{"formula": "amorphous InGaZnO4 of low density (5.53 g/cm³)", "case": "O atom (bonded to 3 Ga; 2.67 Å from the defect) at an O vacancy holding two H (charge 0; as two H on metals; the missing O was bonded to 1 In and 2 Ga; nearest metals Ga at 1.6 Å, In at 2.2 Å, Ga at 2.5 Å, Zn at 2.9 Å and Ga at 3.6 Å)", "xc": "LAK on r²SCAN geometries", "remark": "such values missed their lab check; a learned potential made the glass", "oxygen-17 quadrupolar coupling C_Q [MHz]": 4.78}